Simulation summary

Ag₂CO₃ in P2₁/m; r2SCAN; C–neighbour distance averaged over the 3 closest atoms: 1.293 Å
Ru2BC3 in Fmm2; PBEsol; C–neighbour distance averaged over the 3 closest atoms: 1.517 Å